Calculated properties

At the harmonic transition-state theory on optB88-vdW//rev-vdW-DF2 level, the reaction SiH2Cl2* → SiH2Cl* + Cl* on Ni/Si-terminated NiSi(111) precovered with 1.7 CH2CHCH2 per nm² (1.16 nm² cell) (remark: the same calculation in rev-vdW-DF2 missed its lab check on clean surfaces' barriers; any barrier to entering the layer is left out; the saddle is mainly another motion than the bond's breaking) shows a log10 of the reactive sticking probability at 300 °C, assuming no blocking by the layer of -1.2. According to harmonic transition-state theory on RPBE//rev-vdW-DF2, the elementary step RhCl(PF3)2* → Rh(PF3)2* + Cl* on B-covered Rh(211) with 11.2 preadsorbed B atoms per nm² (cell cross-section 1.78 nm^2) (remark: the surface itself rearranges; only an estimate, as no saddle converged; may be too fast, as any rise to the separated fragments isn't counted) has a log10 of the reaction probability per incident gas molecule at 300 °C of 0.0.